* ScC2O3 in #2: r2SCAN ion-clamped dielectric constant 3.56
* ScIrGa in Pnma: PBE theoretical bandgap 0.00 eV